DFT results

When a Ge vacancy (V_{Ge}) in zinc-blende SiGe [F-43m] (an ordered alloy, charge -2, spin 1, about D2d symmetry, nucleus: Ge with 4 Si at 2.40 to 2.41 Å, 6.26 Å from the atom with the most spin, mean of 8 alike) is calculated with r²SCAN on HSE06 geometries (remark: a lower, rearranged state exists; the state is in doubt; the isotropic part lacks core polarization), the isotropic ⁷³Ge hyperfine constant is -0.98 MHz and the uniaxial part (A∥ − A_iso)/2 of the Ge-73 hyperfine tensor is -0.18 MHz.
When an O atom (bonded to 1 Ga and 2 Zn; 1.70 Å from the defect) at an O vacancy holding two H (charge +2; as one H on metal and a hydroxyl; the missing O was bonded to 1 Ga and 2 Zn; nearest metals Ga at 2.1 Å, Zn at 2.2 Å, Zn at 2.5 Å, Zn at 3.3 Å and Ga at 3.9 Å) in low-density amorphous structure of InGaZnO4 at 5.53 grams per cubic centimetre is calculated with r²SCAN (remark: not checked against measurements; a learned potential made the glass; without the cell's charged background, about 0.2 eV higher per unit of positive charge; with the core hole its sign may differ), the initial-state O 1s core-level shift (CLS) from the mean O binding energy in the defect-free film is -0.01 eV and the O 1s binding energy shift in the initial-state approximation, relative to the same atom without the defect is 0.59 eV.
When surface-bound NH2 on the (321) facet of molybdenum (surface cell area 1.11 nm²) is calculated with RPBE//rev-vdW-DF2, the mean energy of formation per adsorbate from NH3(g) and H2(g) at 0.9 per nm² is -1.31 eV, the mean energy of formation per adsorbate from NH3(g) and H2(g) at 3.6 per nm² is -1.22 eV, the mean energy of formation per adsorbate from NH3(g) and H2(g) at 5.4 per nm² is -1.05 eV, the mean energy of formation per adsorbate from NH3(g) and H2(g) at 7.2 per nm² is -0.91 eV, the mean energy of formation per adsorbate from NH3(g) and H2(g) at 9.0 per nm² is -0.74 eV and the mean energy of formation per adsorbate from NH3(g) and H2(g) at 10.8 per nm² is -0.53 eV.
When an ordered monolayer of the carboxylic acid C9H18O2 (R-COOH → RCOO* + ½ H2, R = octyl) on clean Cu(111) single-crystal surface (4.55 molecules/nm², 1 per cell) is calculated with r²SCAN+rVV10 on rev-vdW-DF2 geometries (remark: not checked against measurements), the ΔE_rxn per molecule (vs uncoated surface + gas, negative if favourable) is -1.42 eV and the substrate work function before coating is 4.94 eV.
When hydrogen interstitial close to the amorphous HfO2/amorphous InGaZn4O7 interface (1.1 Å into the amorphous HfO2 from interface 1, bonded to 1 O in charge +1 and to 1 Hf + 1 Zn in charge -1, EF at the VBM of amorphous InGaZn4O7, vs. H2 molecules) is calculated with r²SCAN (remark: one site in one model; its depth differs with its charge; not checked against measurements), the formation energy of the -1 charge state is 2.68 eV.
When the gas-phase dissociative ionization e⁻ + SnMe3(Me-amd) → SnMe2(Me-amd) + CH3⁺ + 2 e⁻ (Me-amd: N,N'-dimethylacetamidinato) is calculated with ωB97M-V//ωB97X-D3(BJ) (remark: not checked against measurements), the thermodynamic energy threshold E_thr at 0 K is 12.65 eV.
We ran optB88-vdW//rev-vdW-DF2 on the reaction Rh(acac)3* → Rh(CH3C(O)CHC(CH2)O)(acac)2* + H* on Rh(111) precovered with 3.8 NH per nm² (1.57 nm² cell, acac: acetylacetonate) (remark: the same calculation in rev-vdW-DF2 missed its lab check on clean surfaces' barriers) and found that its transition-state energy relative to the adsorbed reactant is 0.61 eV and its difference in gas-referenced transition-state energy between the covered and clean surfaces (covered − clean) is 1.07 eV.
We ran r²SCAN + a Boltzmann size-effect model on the copper arsenide Cu2As [P4/nmm] (monocrystalline with (110) top facet, current flow along [1-10], zero surface specularity) (remark: not checked against measurements; its bulk resistivity comes from a calculation that missed its lab check) and found that its ρ_film (5 nm, 295 K) is 20.8 μΩ cm, its ρ_film (10 nm, 295 K) is 16.4 μΩ cm and its ρ_film (20 nm, 295 K) is 14.2 μΩ cm.
We ran rev-vdW-DF2//r²SCAN+rVV10 on H2O adsorbed on a full inhibitor layer of acetylacetone (enol) (bound by Hacac + OH* → C5H7O2* + H2O; 2.8 per nm²) on wurtzite-type CoO(0001) surface with a bridging OH coverage of 5.7 nm⁻² (model of the native oxide of Co) (1.40 nm² supercell) (remark: r2SCAN+rVV10 missed its lab check on layers' densities and losses; includes a rearrangement of the surface; this method nearly closes the oxide's gap) and found that its adsorption energy of the intact molecule, negative when bound is -1.07 eV.
When w-Ga0.75Sc0.25N:Al with Al at 8.33% of cation sites (zero external stress, single Ga32Sc12Al4N48 SQS cell, concerted ferroelectric switching via layered hexagonal geometry) is calculated with r²SCAN (remark: not checked against measurements), the transition-state energy for polarization switching, relative to the initial polar state is 264.7 meV per formula unit and the energy difference between the reversed and initial states at fixed dopant positions is 0.3 meV per formula unit.
When the gas-phase reaction MoCl5(OMe2) → MoCl5 + Me2O is calculated with a collision-limit estimate on PBE0-D3(BJ) (remark: not checked against measurements; at the collision or kT/h limit), the log10 of the upper limit to the high-pressure-limit rate constant (s⁻¹) at 400 °C is 13.1.
When the reaction Si-H* + butanal → Si-(butanal·H)* on H-terminated Si(100)-(2×1), one H per surface dimer atom (1.18 nm² supercell, gas pressure 10 Pa) is calculated with transition-state theory on HSE06-D3(BJ)//r²SCAN+rVV10 (remark: r2SCAN+rVV10 missed its lab check on sticking probabilities), the log10 of the net rate per site in s⁻¹ at 150 °C, ignoring competing reactions is -10.5, the log10 of the net rate per site in s⁻¹ at 250 °C, ignoring competing reactions is -8.6, the log10 of the net rate per site in s⁻¹ at 350 °C, ignoring competing reactions is -7.2 and the log10 of the net rate per site in s⁻¹ at 450 °C, ignoring competing reactions is -6.3.